[PBEsol on HSE06 geometries] diamond-cubic germanium, (N_Ge–In_Ge) defect complex, at the measured lattice, charge -1, spin 1/2, about C3v symmetry, nucleus: Ge with 1 N at 2.06 Å and 3 Ge at 2.49 to 2.51 Å, with the most spin, mean of 3 alike (remark: the cell is far too small for this state; sensitive to the k-mesh; the isotropic part lacks core polarization): isotropic component of the germanium-73 hyperfine tensor = -47.0 MHz, b(⁷³Ge) (hyperfine tensor with A∥ = a + 2b) = -1.58 MHz
[PBEsol on HSE06 geometries] rutile GeO2 (P42/mnm), N on O's site next to N on O's site, charge +1, spin 1/2, about C1 symmetry, nucleus: Ge with 5 O at 1.86 to 1.94 Å and 1 N at 1.96 Å, 2.74 Å from the atom with the most spin (remark: this charge is never the stable one; the isotropic part lacks core polarization): isotropic component of the germanium-73 hyperfine tensor = -23.1 MHz, b(⁷³Ge) (hyperfine tensor with A∥ = a + 2b) = -1.15 MHz
[r2SCAN on HSE06 geometries] zinc-blende SiGe (F-43m), Mn on Si's site, an ordered alloy, charge +1, spin 1, about Td symmetry, nucleus: Ge with 4 Si at 2.40 to 2.41 Å, 6.07 Å from the atom with the most spin, mean of 12 alike (remark: may be spin-contaminated; the isotropic part lacks core polarization): isotropic component of the germanium-73 hyperfine tensor = 0.61 MHz, b(⁷³Ge) (hyperfine tensor with A∥ = a + 2b) = 0.66 MHz